Calculations on SiHCl3 adsorbed on Si-terminated IrSi(011) (axes b < a < c) precovered with 2.5 CH2CHCH2 per nm² (1.57 nm² cell) with rev-vdW-DF2 (remark: this method missed its lab check on clean surfaces) yield an adsorption energy E_ads (negative = bound) of -0.38 eV and a change in adsorption energy relative to the clean surface (positive = weaker binding) of 0.09 eV.

With r2SCAN meta-GGA, we obtain for gallium antimonide (#216) (under a constant hydrostatic tension of 2 GPa, in shear on (111) along [11-2], other stresses relaxed, stress and strain counted from the hydrostatic state) an enthalpy per atom relative to the unsheared state at a shear strain of 21% of 91.4 meV per atom, an enthalpy per atom relative to the unsheared state at a shear strain of 24.5% of 118.7 meV per atom, an enthalpy per atom relative to the unsheared state at a shear strain of 28% of 147.3 meV per atom, an enthalpy per atom relative to the unsheared state at a shear strain of 31.5% of 176.4 meV per atom, an enthalpy per atom relative to the unsheared state at a shear strain of 35% of 205.9 meV per atom and an enthalpy per atom relative to the unsheared state at a shear strain of 38.5% of 235.7 meV per atom.

With HSE06-D3(BJ)//r2SCAN+rVV10, we obtain for the etch step NF3(g) → F (on 1 W) + NF2 (on 1 O) (NF3 breaking its N-F bond) on clean monoclinic WO₃(001) surface (1.08 nm² cell) (remark: not checked against measurements) an energy barrier from the adsorbed state of 1.45 eV, an E_TS − E_separated reactants of 1.10 eV, a transition-state energy relative to the final state, E_TS − E_FS of 1.35 eV and a highest overall barrier between any state and a later state on the energy profile of 1.45 eV.

With PBEsol on r2SCAN geometries, we obtain for vacancy-mediated Pt diffusion in ditungsten carbide (#162) (on W's site, paired with a vacancy of W) (remark: not checked against measurements) a solute–vacancy binding energy (positive = attractive) of 0.34 eV.

With r2SCAN meta-GGA, we obtain for Ti_Al at the Al-terminated θ-CuAl₂(001)/O-terminated α-quartz SiO₂(0001) coincidence interface (substituting for Al 3.2 Å from the interface plane, one solute atom per 1.08 nm², matched at 3:5 surface cells, rotated by 15°, SiO2 strained by 3.5% and -0.4%) (remark: not checked against measurements; an idealized interface, with no sites tried inside the SiO2; the partner has distorted) an energy change on moving the solute from a substitutional site in bulk CuAl₂ to the segregation site of -0.16 eV.

Calculations on the etch step (*N)2(*NH)SiF + HF(g) + NH3(g) → (*N)(*NH)SiF2 + *NH + NH3(g) (HF breaking the Si-N back bond (to *N), with NH3 as the proton's relay) on β-Si₃N₄(0001) (F: 6.0 nm⁻², NH: 6.0 nm⁻²) (1.50 nm² cell) with HSE06-D3(BJ)//r2SCAN+rVV10 with a ωB97M-V cluster correction (remark: r2SCAN+rVV10 missed its lab check on barriers) yield an activation energy E_a with respect to the adsorbed reactant state of 1.22 eV and an energy of the transition state with respect to the infinitely separated reactants of 0.17 eV.

With r2SCAN meta-GGA, we obtain for the complex formed by O on the Se site and O on the Se site in 2H-tungsten diselenide (2H polytype, at the measured lattice, charge 0, D3h symmetry, atom: the other of the defect's two O, with 3 W and 1 O as neighbours) an ω_E (stiffest axis, all other atoms clamped) of 583 cm⁻¹, an Einstein-oscillator wavenumber ν̃_E for one atom vibrating along its second-stiffest axis in an otherwise rigid lattice of 462 cm⁻¹ and an Einstein-oscillator wavenumber ν̃_E for one atom vibrating along its axis of smallest force constant in an otherwise rigid lattice of 460 cm⁻¹.

With RPBE, we obtain for volume diffusion of cobalt in rhodium (remark: the same calculation in r2SCAN missed its lab check) an energy of Co in the substitutional position above its ground-state configuration there of 0.00 eV and a substitutional cobalt–rhodium vacancy pair energy relative to the most stable cobalt state there of 1.69 eV.

Calculations on the ligand transfer F* + B(CH3)3 → CH3* + BF(CH3)2, which hands CH3 to a top Ga atom (originally bonded to 3 F and 2 O) on fluorinated β-Ga2O3(010), with 11.6 F per nm² (1.37 nm² cell) with r2SCAN+rVV10 (remark: the surface is metastable, as it has a lower form) yield a C-Ga separation at the saddle point (bond formed in the reaction) of 2.06 Å, a B-F separation at the saddle point (bond formed in the reaction) of 1.59 Å, an interatomic B-C distance in the activated complex (bond cleaved by the reaction) of 1.86 Å, a r‡(F-Ga), shorter of two cleaved bonds of 1.86 Å, a r‡(F-Ga), longer of two cleaved bonds of 2.55 Å and a minimum possible magnitude of the TS imaginary frequency of 141 cm⁻¹.

With DFT (PBEsol), we obtain for Zn_Nb at the 71° mixed 1/2⟨111⟩ dislocation in niobium (#229) (Burgers vector 1/2⟨111⟩, line along ⟨111⟩, glide plane (110), one defect per 8.5 Å of line) a shortest bond length of Zn at the dislocation core of 2.58 Å, a Löwdin Q(Zn), core site of 1.09 e, a distance of the lowest-energy site from the dislocation core centre of 1.5 Å and an excess Voronoi volume of the lowest-energy site, evaluated in the undecorated dislocation core of -4.1 %.

With rev-vdW-DF2, we obtain for atomic hydrogen incorporated interstitially just below the (111)-oriented Pt surface (the most weakly bound atom of an adsorbed layer of 10.6 H atoms/nm² (5 per cell), with the others left on the surface, most stable site up to 2.15 Å deep) (remark: this method missed its lab check on pure metals) an E_rel with respect to H_ads of 0.75 eV.

Calculations on the aqueous cleavage of the Si-O bond of Si(OH)-O at a corner of the cube Si8O12, whose other corners bear H (a cluster model of SiO2) by F⁻ (3 further explicit waters, etchant at 1 mol/L, associative path) with PBE0-D3(BJ)/SMD//B3LYP-D4 (remark: this method missed its lab check) yield a Gibbs free energy of the reactant complex relative to the separated reactants at 25 °C of 17.5 kJ/mol, a free energy of the Si–F bond-forming transition state TS1 relative to the isolated reactants at 25 °C of 51.6 kJ/mol and a ΔG(INT) vs. separated reactants (adduct, 25 °C) of 31.0 kJ/mol.

Calculations on aqueous-phase Ge–Si bond scission by HF + H₃O⁺ in the SiGe model cluster GeH(SiH₃)(OH)-SiH₃ (3 further explicit waters, etchant at 1 mol/L, its parts already together, direct path with no adduct) with B3LYP-D4/C-PCM (remark: this method missed its lab check; ωB97M-V's barriers for Ge and SiGe are far above those from measured etch rates) yield a ΔG(lower → upper point) at T = 25 °C using the barrier-determining pair from ωB97M-V of 160.5 kJ/mol.

Calculations on the reaction (O)2AlMe* + H2O → (O)2Al(OH)* + CH4 (co-reactant's ligand exchange; following O-H* + AlMe3 → O-AlMe2* + CH4 and then O-H* + O-AlMe2* → (O)2AlMe* + CH4; the grafted Al is bonded to two O and one OH of the surface) on hydroxylated α-Al₂O₃(0001) surface (15.3 bridging OH nm⁻²) (1.37 nm² cell) with RPBE//r2SCAN+rVV10 (remark: r2SCAN+rVV10 missed its lab check on barriers) yield an energy barrier measured from the adsorbed state of 1.21 eV, an E_TS − E(separated reactants) of 0.93 eV and a ΔE‡_rev (adsorbed products) of 2.28 eV.

Calculations on the reaction Cl(g) → Cl(surface) on initially bare Pd(100), after adsorbing 13.2 Cl per nm² (1.21 nm² cell) with r2SCAN+rVV10 (remark: this method missed its lab check; a rebuilt layer, which a real surface needn't reach; its electronic state is in doubt; r2SCAN+rVV10's magnetism here may be an artefact) yield an avg. reaction energy, zero to current coverage of -2.79 eV.

With HISS + one-dimensional multiphonon theory with HSE06 coupling, we obtain for a vacancy of Si next to interstitial O in zinc-blende SiGe (F-43m) (an ordered alloy, net spin 0 μB at charge 0 and 1 μB at charge -1) (remark: the same atoms are lower as another defect; other routes probably dominate; such values missed their lab check badly, and real capture can be far faster) a direct non-radiative multiphonon capture cross-section for electrons at 300 K, defect initially in charge state 0 of 9.3e-22 cm².

Calculations on SiHCl₃* → SiHCl₂* + Cl* on Br-precovered, Si-terminated tetragonal MoSi₂(112) (6.5 Br/nm²) (1.24 nm² cell) with r2SCAN+rVV10//rev-vdW-DF2 (remark: not checked against measurements; the surface itself rearranges; the layer rearranges into a lower form than its reference; the layer rearranges into a higher form than its reference, and a lower one may exist; the layer has a lower arrangement that the search missed) yield an energy of reaction with all species adsorbed separately of -0.01 eV.

Calculations on Cl loss from Si₂Cl₆* to form SiCl₂SiCl₃* and Cl* on the Si-terminated (111) facet of C54-type TiSi₂ already bearing 5.1 I adatoms per nm² (1.36 nm² cell) with r2SCAN+rVV10//rev-vdW-DF2 (remark: the same calculation in rev-vdW-DF2 missed its lab check on clean surfaces' barriers; the layer rearranges into a higher form than its reference, and a lower one may exist; only an estimate, as no saddle converged) yield a forward barrier E_a,fwd, referenced to the adsorbed reactant of 2.57 eV and a transition-state energy relative to the gas-phase reactant of 2.05 eV.

With rev-vdW-DF2, we obtain for Ni(Me-amd) adsorbed on Al-terminated Ni2Al3(10-11) (Me-amd: N,N'-dimethylacetamidinate) a shortest interfacial Ni–Al bond, adsorbate Ni to surface Al of 2.34 Å, a shortest interfacial N–Al bond, adsorbate N to surface Al of 1.98 Å, a Ni-N bond length of the adsorbed species of 2.26 Å, a longest C-N bond length in the adsorbate of 1.48 Å and a C–C bond length in the adsorbate of 1.51 Å.

Calculations on the reaction HF(g) → HF(surface, split or whole) on GaN(0001), with OH on three in four of the top Ga atoms and H2O on the rest, after adsorbing 3.8 HF per nm² (1.05 nm² cell) with r2SCAN+rVV10 (remark: not checked against measurements; a rebuilt layer, which a real surface needn't reach; the polar slab has an unscreened field; the starting surface has a lower form) yield an avg. reaction energy, zero to current coverage of -1.54 eV and a coverage-averaged reaction energy, 1.9 nm⁻² → this coverage of -1.43 eV.

Calculations on SiH4 adsorbed on Si-terminated tetragonal WSi2(112) precovered with 18.5 W per nm² (1.24 nm² cell) with r2SCAN+rVV10//rev-vdW-DF2 (remark: the same calculation in rev-vdW-DF2 missed its lab check on clean surfaces; an adsorbed state may be short-lived; it may split as it lands; the layer is metastable) yield an adsorption energy E_ads (negative = bound) of -3.08 eV.

With PBEsol at r2SCAN's lattice, we obtain for the complex formed by a N interstitial and a N interstitial in wurtzite aluminum nitride (charge +2, Cs symmetry, local vibrational mode: the 3rd highest of 4, mainly a stretch of N-N) a harmonic vibrational wavenumber of 1179 cm⁻¹.

Calculations on W(Hf) substitutional point defect at the 180° domain wall with (100) wall plane in FE orthorhombic Pca2_1 HfO₂ (with the tetragonal pattern kept and the polar layers in register, charge +2, defect at (0, 0, 0) of the non-polar parent's cell, one defect per 51 Å² of wall, wall moving with oxygen staying in its cation tetrahedron) with LDA on r2SCAN+rVV10 geometries (remark: not checked against measurements; depends on the cell's width) yield an intrinsic domain-wall motion barrier (no defect) for the same wall area of 0.316 eV.

Calculations on Sn on Ga's site next to a vacancy of Ga in zinc-blende GaAs (F-43m) (charge -1, spin 1/2, about C1 symmetry, nucleus: As with 4 Ga at 2.45 to 2.48 Å, 4.07 Å from the atom with the most spin, the lower in isotropic coupling's size of 2 such) with PBEsol on HSE06 geometries (remark: probably depends on the cell's size; sensitive to the k-mesh; rough, as it's sensitive to the k-mesh) yield a C_Q(⁷⁵As) of 7.93 MHz.

Calculations on Hf on the Si site in zircon-type ZrSiO₄ with HSE06 hybrid DFT (remark: this charge state isn't settled) yield a shortest Hf–O bond length, q = +3 of 1.91 Å, an off-centre displacement of the Hf atom at charge +3 of 1.46 Å, a shortest Hf–O bond length, q = 0 of 1.89 Å and an off-centre displacement of the Hf atom at charge 0 of 0.00 Å.

With r2SCAN+rVV10, we obtain for an M-phase (P21/c) ZrO₂ (-111) film with 6 layers of metal ions and vacuum on both sides (bare, doped with 1 Ce for Zr per 44 Å² cell, dopants in the middle layers) (remark: not checked against measurements) an average effective coordination number of Ce of 6.7, an average bond length around cerium of 2.248 Å, a mean Ce Bader charge of 2.39 e and an average bond vector change in regions remote from the dopants of 0.01 Å.

Calculations on vacancy-mediated Be diffusion in zirconium nitride (#225) (on Zr's site, paired with a vacancy of Zr) with r2SCAN meta-GGA (remark: this method missed its lab check) yield an E_a for diffusion at constant c_v of 2.87 eV.

With HSE06 hybrid DFT, we obtain for the complex formed by interstitial H and Ga on the Mg site in periclase (magnesium oxide) (charge -1, spin 1/2, about C3v symmetry, nucleus: O with 5 Mg at 1.94 to 2.24 Å and 1 H at 2.08 Å, 2.29 Å from the atom with the most spin, mean of 3 alike) (remark: this charge is never the stable one) a p-projected spin magnetization within the atom's PAW sphere of 0.021 electrons.

Calculations on the reaction Ni(dmap)2(g) + CH3CH(CH3)OH(g) → Ni(s) + CH3C(CH3)O(g) + 2 HCN(g) + 2 CO(g) + 6 CH4(g) (dmap: 1-dimethylamino-2-propoxide) with CCSD(T) with measured sublimation enthalpies yield a ΔH(298 K) of reaction of 1.48 eV.

Calculations on the complex formed by a Pt substitutional and a Ge substitutional in diamond cubic silicon (net spin 0 μB at charge +2 and 1 μB at charge +1) with HSE06 hybrid DFT (remark: the pair isn't bound at some charges; such values missed their lab check) yield an emission linewidth at 0 K for electron capture by the +2 charge state of 0.11 eV.

Calculations on one Br atom on free-standing h-BN monolayer with a V_4 pore (one N plus three neighbours removed) whose 6 rim atoms each bond one H with HSE06-D3(BJ) on r2SCAN+rVV10 geometries (remark: barely checked against measurements) yield a BE at the most stable site (vs. gas-phase atom, positive if bound) of 0.56 eV, a deepest-site energy referenced to half the gas-phase Br₂ energy, negative if favorable of 0.59 eV and an energy of the most stable site referenced to the pristine-sheet adatom of -0.13 eV.

With PBE0-D3(BJ)/SMD//B3LYP-D4, we obtain for the aqueous cleavage of the Zr-O bond of Zr(OH)3-OZr(OH)3 (a cluster model of ZrO2) by HO2⁻ (keeping its O-O bond) (3 further explicit waters, etchant at 1 mol/L, a path on which the metal first binds the new group) (remark: this method missed its lab check; includes the metal's uptake of water; the metal may hold too few waters; forms with a further bridge, which can be much lower, were left out) a Gibbs free energy of the reactant complex relative to the separated reactants at 25 °C of -71.8 kJ/mol, a Gibbs free energy at 25 °C of intermediate Int1 (after the metal binds a new ligand other than water, before bond cleavage) referenced to the infinitely separated reactants of -89.9 kJ/mol, a G_rel of intermediate 2 after coordination of a new non-water ligand to the metal and before bond cleavage (25 °C, reference: separated reactants) of -98.7 kJ/mol, a G(TS3, H transfer) − G(isolated reactants) at 25 °C of -56.4 kJ/mol and a relative Gibbs energy of IM3 (bond unbroken, new non-aqua ligand on the metal center, separated reactants = 0, 25 °C) of -108.5 kJ/mol.